the RPA on a reaction (on r2SCAN's orbitals, with some energies from r2SCAN) run on NiMn₂S₄ (Fd3̄m) (remark: from its rivals) finished: V_avg (RPA, vs. Li, lower cutoff 0.05 V) = 1.73 V
the RPA on a reaction (on r2SCAN's orbitals) run on TaMnP (Pnma) finished: V_avg (RPA, vs. Li, lower cutoff 0.05 V) = 0.46 V